Q: What does hybrid DFT (HSE06) give for FeRu2In [R-3m]?
A: The ΔH_f is -0.04 eV atom⁻¹.